DFT results

Within optB88-vdW, a (110) slab of AuNb3 in #123 (d_slab = 4.8 Å) (remark: doubtful) is found to have an average DOS within approximately ±0.2 eV of the Fermi level of 1.114 states/eV per atom.
Within DFT (LDA), the (110) surface of Ti3Mo2Pt in P4/mmm (8.9 Å film) is found to have an average DOS within approximately ±0.2 eV of the Fermi level of 1.099 states/eV per atom.
AgCa5 in #123 was studied in HISS, where its average DOS within approximately ±0.2 eV of the Fermi level equals 0.825 states/eV per atom.
Within hybrid DFT (HSE06), the (100) surface of RhCoP in P4/nmm (3.5 Å film) is found to have an average DOS within approximately ±0.2 eV of the Fermi level of 0.277 states/eV per atom, a spin polarisation near the Fermi level of 20.80 % and a maximum local spin moment of 1.591 μB.